Simulation summary

formula, space group, case, method, remark, electron work function [eV]
Mg3RhCu2, P4/mmm, "(110) surface, 11.1 Å film", DFT-PBEsol, -, 4.15
Ti2NSb(11-20) slab, P63/mmc, 8.0 Å film, BEEF-vdW, -, 4.10
TiIrAu, -, "(100) film, about 13 Å thick (on the ordered crystal's own axes), with Ag for the outermost Au", DFT (LDA), -, 4.59
La-Pd-Sn compound La3Pd2Sn4, C2/m, "(010) face, 9.4 Å film", DFT-PBEsol, -, 3.69
Cr2Pd2C, -, "(10-11) film, about 7 Å thick (on the ordered crystal's own axes), with Fe for the outermost Cr", DFT-r2SCAN, doubtful, 4.62
SrCa2Zn2Si2, R-3m, "(11-20) surface, 8.3 Å film", DFT-HSE06, -, 3.07
Ru-Pt compound RuPt, P4/mmm, "(110) face, 5.7 Å film", vdW-DF-cx, -, 5.32
SrScSn, P4/nmm, "(100) surface, 11.9 Å film", DFT-r2SCAN, -, 3.29